Simulation summary

Crystal & System & Method & Remark & net areal density of Ir atoms added per cycle at 200 °C [atoms/nm²] \\
\hline
(EtCp)Ir(CHD)/H$_2$O thermal ALD process for Ir on Ir(100) & doses: 10 Pa for 2 s then 100 Pa for 10 s, with 5 s purges, chd: 1,3-cyclohexadiene & a mean-field microkinetic model on r2SCAN+rVV10//rev-vdW-DF2 (worse than guessing on published processes) & this model missed its lab check; the model has no sink for the precursor's carbon, so any that stays limits growth; no growth of Ir, with solid C favoured; that may be false, as this functional puts deposition too far uphill & 0.00 \\